Simulation summary

near-interfacial interstitial H in a stack of nitrided SiO$_2$ on the polar faces of 4H-SiC (3.5 Å into the amorphous SiO2 from interface 1, the Si face, (0001), of 4H-SiC against nitrided SiO2, bonded to 1 C at charge +1, bonded to 1 Si at charge -1, Fermi level at the VBM of 4H-SiC, against H2 molecules) was studied in r2SCAN meta-GGA (remark: one site in one model; not checked against measurements), where its formation energy (charge 0) equals 2.27 eV.